Simulation summary

At the HISS level, neutral scandium on the antimony site (site 1 of 3) in Sb3Sc4Se (Pmm2, orthorhombic) (32-atom simulation cell) shows a density of electronic states g(E) within roughly 0.4 eV on either side of the Fermi level of 0.427 states/eV per atom.
According to r2SCAN+SOC, a silicon-on-gallium substitution in ordered Sc3In0.5Ga0.5 (P4/mmm, tetragonal) (1/4 substitution) has a density of electronic states g(E) within roughly 0.4 eV on either side of the Fermi level of 1.321 states/eV per atom.
According to AM05, As4Pt4Zr3 (I-42m, tetragonal) (remark: doubtful: it includes the strain energy of another functional's geometry) has a formation energy of -0.7 eV atom⁻¹.
At the HSE06 level, a tungsten-on-molybdenum substitution in cubic double perovskite Ba2MoO6Y (1/4 substitution) shows a density of electronic states g(E) within roughly 0.4 eV on either side of the Fermi level of 0.331 states/eV per atom.
According to r2SCAN+SOC, ordered Mg0.75Zn0.25Au(110) (P4/mmm, tetragonal) (t_film = 4.6 Å) has an electron work function of 4.1 eV.
At the PBEsol level, Hf3ZrRu4Co16 (P-43m) shows a formation energy of -0.2 eV atom⁻¹.
According to BEEF-vdW, AlLu2O6Sc (C2/m, monoclinic) has a theoretical widest band gap in the vicinity of the Fermi level of 4.072 eV and a theoretical energy separation between the highest filled and lowest empty states of 4.072 eV.
At the r2SCAN level, a gold-on-titanium substitution in B11 AgTi (1/16 substitution) shows a lattice parameter along the a axis of 2.878 Å, a length of lattice vector c of 8.270 Å, an avg. dopant–NN distance (12 neighbors) of 2.874 Å and a relative change in volume per atom of -0.070 %.
At the r2SCAN level, CsH2AsO4 (Fdd2) shows a CBM effective mass of 0.51 m_0.
At the r2SCAN level, ordered Ga0.5Al1.5NP(010) (Cm, monoclinic) (t_film = 8.6 Å) shows a conduction band minimum below the vacuum level of 3.7 eV.
According to optPBE-vdW, a gold-on-mercury substitution (site 1 of 4) in ordered Cd0.125Hg0.5Zn0.375Te (Cm, monoclinic) (1/12 substitution) (remark: doubtful: it includes the strain energy of another functional's geometry) has a ΔE_sub of 0.4 eV.
At the MACE-MPA-0 (machine-learned potential) level, ordered In0.5Ga0.5Se (P4/mmm, tetragonal) shows a bulk modulus B of 49 GPa.
At the r2SCAN level, a gallium-on-silicon substitution (site 4 of 8) in ordered Hf0.375Ti0.625Si (Pm, monoclinic) (1/16 substitution) shows a ΔE_sub of 0.5 eV.
At the r2SCAN level, a neutral Se-on-Pb antisite in PbSe (P-3m1) (36-atom cell, Pb-rich) (remark: doubtful: the cell's symmetry or starting geometry may have kept it from a lower structure) shows an E_form of 4.4 eV.
According to PBEsol, HNaSe (Ama2, orthorhombic) has a volume per atom of 21 Å³/atom.
According to r2SCAN, Ga substituting for Mg in Mg6TiO8 (Fm-3m) (4.17% Ga) has a total spin moment per cell of 1 μ_B and a largest on-site spin moment of 0.311 μ_B.
At the r2SCAN+D3(BJ) level, Pb substituting for Sb (next to 6 Se) in Sb2Se2Te (R3m) (1 in 14) shows a lattice parameter along the a axis of 4.112 Å, a length of lattice vector c of 29.69 Å, an avg. dopant–NN distance (6 neighbors) of 3.043 Å and a relative change in volume per atom of 0.393 %.
At the HSE12 level, a neutral Se vacancy in a sheet of TeSe2 (36-atom cell) (remark: doubtful: the cells may differ in a second way, such as a distortion that only some of them made, so their differences needn't come from the stated change) shows an ionization potential of 5.9 eV.
According to PBEsol, LaPSc (I4/mmm, tetragonal) has a bulk modulus B of 74 GPa.
At the r2SCAN+rVV10 level, CoNi2Sn4(110) (C2/m, monoclinic) (t_film = 3.8 Å) shows a theoretical bandgap energy of 0.0 eV.
According to HSE06, ordered Hg0.5Zn0.5Te(100) (Pna2_1, orthorhombic) (t_film = 7.7 Å) has a conduction band minimum below the vacuum level of 3.7 eV.
At the HSE06 level, Ag2CuSbSe4 (I-42m) shows a density of electronic states g(E) within roughly 0.4 eV on either side of the Fermi level of 0.098 states/eV per atom.
At the r2SCAN level, Co2Cu3Ni (P3m1, trigonal) shows a lattice parameter along the a axis of 2.481 Å and a length of lattice vector c of 24.98 Å.
According to r2SCAN-L, a neutral missing aluminum atom (site 1 of 3) in ordered Sc0.5Al0.5N (Pmm2, orthorhombic) (48-atom host supercell, chemical potentials taken from the elemental phases) (remark: doubtful: it includes the strain energy of another functional's geometry) has an E_form of 6.8 eV.
At the SevenNet-0+D3(BJ) (machine-learned potential) level, a sulfur-on-oxygen substitution (2-fold site) in H4O4P2Zn (Pmma, orthorhombic) (1/16 substitution) shows a ΔE_sub of 2.7 eV.
According to PBEsol, Ba2SiSe3S (P21) has a formation energy of -1.5 eV atom⁻¹.
According to rVV10, ordered Hf0.5Zr0.5S1.5Se0.5 (C2/m, monoclinic) has a CBM effective mass of 0.57 m_0.
According to r2SCAN, ordered Mg0.5Hg0.25Zn0.25Te (P-4m2, tetragonal) has a lattice parameter along the a axis of 4.542 Å and a length of lattice vector c of 12.76 Å.
At the PBEsol level, Pt3U(0001) (P6_3/mmc, hexagonal) (t_film = 9.9 Å) shows a mean nearest-neighbour distance of 2.819 Å, a film thickness measured between the outermost atomic centers of 7.381 Å and a minimum interatomic distance of 2.806 Å.
According to LDA, the (110) surface of Ti3Ta2Ru4Co (P4mm) (8.6 Å film) (remark: doubtful: it includes the strain energy of another functional's geometry) has an E_surf of 2.8 J/m2.
At the PET-MAD-S 1.6 (machine-learned potential) level, LiNaRaSe4Sn (I-4, tetragonal) shows a volume per atom of 30 Å³/atom.
According to r2SCAN, a neutral missing aluminum atom in Al2S4Sr (Cccm, orthorhombic) (28-atom simulation cell) has an avg. 1NN radial relaxation around the defect (+ outward, − inward) of -0.134 Å and a maximum host-atom displacement Δr_max of 0.654 Å.